HSE06+BSE predicts that AlN [P42/mnm] ((110)-plane biaxial strain: -1%) has a refractive index at 589 nm with excitons of 2.155. In the lab, unstrained AlN (P63mc) shows a refractive index of 2.15 (infrared). PET-MAD-S 1.6+D3(BJ) (machine-learned potential) gives ordered Cd0.5Hg0.25Zn0.25S [P3m1] (remark: without LO-TO splitting) a highest zone-center phonon of 333 cm-1. PET-OMat-S+D3(BJ) (machine-learned potential) gives PtSn2S4Se2 [P3m1] a formation energy of -0.46 eV/atom. DFT-PBEsol gives Zn2GaZr [I4/mmm] a calculated band gap of 0.00 eV. DFT-r2SCAN gives ZnNiNa2O4 [P2/m] (+2.4% strain along [100], no Poisson relaxation) a lowest optical phonon at the zone centre (negative if imaginary) of 118.9 cm⁻¹. DFT-PBEsol gives SnTi2N [R3m] (remark: doubtful) a resistivity times mean free path, ρλ (along c) of 29.87 10⁻¹⁶ Ω m². DFT-HSE06 predicts that In2ScRbCl6 [R3] has a calculated band gap of 4.30 eV. PET-MAD-S 1.6 (machine-learned potential) gives CdLiKS2 [P3m1] an elastic constant C44 of 21.91 GPa, a Poisson's ratio (Hill average) of 0.265, a longitudinal speed of sound in a polycrystal of 4.497 km/s, a transverse speed of sound in a polycrystal of 2.544 km/s and an elastic Debye temperature of 295.1 K. DFT-HSE06 gives ordered Cd0.25Zn0.75S [P-4m2] (remark: without LO-TO splitting) a highest zone-center phonon of 327 cm-1. DFT-PBEsol predicts that Zr2N2Te [P63/mmc] has a bulk modulus of 143 GPa. DFT-HSE06 predicts that Rb3AgTe [P63/m] has a calculated band gap of 0.00 eV. DFT-HSE06 gives SnCuZr [P63mc] ((0001)-plane biaxial strain: +1%) (remark: without LO-TO splitting) a highest zone-center phonon of 205 cm-1.